Calculated properties

DFT-PBE gives Ba2CaWO6 in I4/m a volumetric mass density of 6.52 g/cm^3, a decomposition energy (negative if stable) of -59 meV per atom and a cohesive energy of 6.09 eV/atom.

DFT-r2SCAN predicts that BaMgPt2Ag2 in Cmmm has a formation enthalpy of -0.5 eV/atom.

DFT-r2SCAN predicts that SrAg2Ge2 in #139 has a net magnetization of 0.0 μB per atom.

r²SCAN+U gives Sr2CoCrO5 in #46 a volumetric mass density of 5.13 g/cm^3.

r²SCAN+rVV10 gives NiCl3 in R-3 (remark: the magnetic order is undecided) a site magnetic moment (max.) of 1.43 μB, a magnetization of 0.00 T and an energy gain of the FM state over the most stable alternative spin configuration of -0.6 meV per magnetic atom.

DFT-r2SCAN predicts that NbMn6Ge6 in #191 has a V/N of 14 Å^3/atom.

r²SCAN+rVV10 predicts that TaMoS in #129 has a volumetric mass density of 10.05 g/cm^3, a cohesive energy of 6.22 eV/atom and a N(E_F) of 0.621 per eV per atom.

DFT-r2SCAN predicts that NaCo8S8 in #225 has a site magnetic moment (max.) of 2.10 μB, a magnetization of 0.04 T and an energy gain of the FM state over the most stable alternative spin configuration of -84 meV per magnetic atom.